Q: What does DFT-r2SCAN give for calcium zirconium selenide in C2/m?
A: The theoretical band gap is 1.45 eV.